Computed values

- hexagonal La2O3 (space group P-3m1), C on O's site, on the 1a site with 6 La + 6 O neighbours at a mean 2.94 Å: r2SCAN meta-GGA shortest C–La separation, defect charge -1 2.72 angstrom, off-center distance of the C dopant, charge state -1 0.00 angstrom, shortest C–La separation, defect charge -2 2.67 angstrom, off-center distance of the C dopant, charge state -2 0.00 angstrom